{"formula": "Si₇C", "sg": "No. 215", "case": "neutral C vacancy defect, in the silicon-rich limit, using a cell of 32 atoms", "xc": "revTPSS", "remark": "doubtful: it includes the strain energy of another functional's geometry", "formation energy [eV]": 3.07}